Computed values

With r²SCAN+D3(BJ), we obtain for the (110) surface of SrCaMgP2 in Cmc21 (8.2 Å film) a computed minimum direct band gap of 1.203 eV.
With WC, we obtain for the (110) surface of NaO in Cmce (10.7 Å film) a computed minimum direct band gap of 1.982 eV.
Calculations on AuYSi(11-20) in P63mc, hexagonal (4.3 Å film) with hybrid DFT (HSE06) yield a computed minimum direct band gap of 0.906 eV.
With HISS, we obtain for the (110) surface of Fr2Se3 in Cmc21 (19.5 Å film) a computed minimum direct band gap of 2.269 eV.